Computed values

At the DFT (r2SCAN) level, Zr3SnN (space group Pm-3m) shows a density of 7.33 g/cm³, an energy above competing phases of 207 meV/atom, a cohesive energy of 5.96 eV/atom and a states at Fermi level of 1.32 per eV per atom.
At the r2SCAN+rVV10 level, the (110) facet of Ho2 Mg1 (space group I4/mmm) shows a surface energy of 1.16 J/m2.
At the r2SCAN+U, with HSE06's ε∞ level, Na1 O7 V3 (space group C2) shows a highest vibration at Γ, with the longitudinal shift of 975 cm⁻¹.
According to hybrid DFT (HSE06), Al1 Mg1 N1 O1 (space group Pca21) has a calculated least direct gap of 4.34 eV, a density of 3.04 g/cm³ and an energy above competing phases of 77 meV/atom.
At the hybrid DFT (HSE06) level, RbGdZnO3 (space group Cmcm) shows a calculated least direct gap of 4.40 eV and a calculated band gap with spin-orbit coupling of 4.23 eV.
At the an optimally tuned hybrid (PBE-based) level, barium magnesium fluoride (space group Cmc21) shows a tuned share of exact exchange at short range of 45.7 % and a spread of the Wannier function that it's tuned on of 0.79 Å².
At the r2SCAN+rVV10 level, defect chalcopyrite zinc indium telluride shows a density-of-states mass of the electrons of 0.15 mₑ, a density-of-states mass of the holes of 1.29 mₑ, an electrons' least distance to the next band, among the states near their edge of 0.31 eV, an electron mass in the lightest direction of 0.14 mₑ, an electron mass in the heaviest direction of 0.21 mₑ and a distance from the electrons' edge to the other spin's of 0.00 eV.
At the r2SCAN+rVV10 level, the (101) facet of Ag1 Cd1 Cu1 Se4 Sn1 (space group I-4) shows a surface energy of 0.46 J/m2.
According to AMSET (on r2SCAN's bands), La4 O9 Sr3 (space group Cc) (remark: without piezoelectric scattering) has a mobility of electrons in the photodiode of 3.6 cm²/(V s) and a mobility of holes in the photodiode of 2.5 cm²/(V s).
According to DFT (r2SCAN), N3 Sr2 Ta1 (space group C2/c) has a net magnetic moment of 0.00 μB/atom.
According to DFT (r2SCAN), Na2Se2 (space group P63/mmc) has a net magnetic moment of 0.00 μB/atom.
According to rev-vdW-DF2, S4 Te2 Zr3 (space group P3m1) has a volume of 24.9 Å³/atom.
According to DFT (r2SCAN), FeCoSi2 (space group P21) has a volume of 10.7 Å³/atom.
According to DFT (r2SCAN), Ni6GaAs (space group Fm-3m) has a density of 9.31 g/cm³, an energy above competing phases of 42 meV/atom, a cohesive energy of 4.41 eV/atom and a states at Fermi level of 0.71 per eV per atom.
At the HSE06 with independent particles, at long wavelengths level, barium monoferrite (BaFe2S4) shows a long-wave birefringence by independent particles on HSE06's bands of 0.204 and a long-wave refractive index by independent particles on HSE06's bands of 2.51.
According to HSE06, with a whole hole, K3Na(SO4)2 (space group P-3m1) (element: S, hole: whole) has a first inflection of the S K edge in HSE06 of 2479.3 eV, a first peak of the S K edge in HSE06 of 2479.8 eV, a cross-section at the first peak of the S K edge in HSE06 of 1.182 Mb and a tallest peak of the S K edge in HSE06 of 2479.8 eV.